Simulation summary

r2SCAN+D4 gives As4O4F12 (P-1) a mass per unit volume of 3.71 g/cm^3.
r2SCAN+rVV10 gives K6AuO2I (Fm-3m) a mass per unit volume of 3.45 g/cm^3, a signed distance to the hull of all other phases (positive above) of 16 meV per atom and a cohesive energy of the solid of 2.77 eV/atom.